Calculated properties

1. elementary step Ru(C6H6)(chd)(ads) → Ru(cyclo[CCHCHCHCHCH])(chd)(ads) + H(ads) on CO-precovered Ru(0001) (7.5 CO per nm²), 1.59 nm² cell, chd: 1,3-cyclohexadiene: optB88-vdW//rev-vdW-DF2 (remark: the same calculation in rev-vdW-DF2 missed its lab check on clean surfaces' barriers; any barrier to entering the layer is left out) energy of the transition state relative to the gas-phase reactant -0.79 eV
2. elementary step (CH3)2NNH2* → N(CH3)2* + NH2* over Mo(110) in the presence of 1.8 preadsorbed CH2CHCHCH2 species per nm², cell cross-section 1.12 nm^2: r2SCAN+rVV10//rev-vdW-DF2 (remark: the same calculation in rev-vdW-DF2 missed its lab check on clean surfaces' barriers; the layer has a lower arrangement that the search missed; any barrier to entering the layer is left out) energy of the transition state relative to the gas-phase reactant -1.25 eV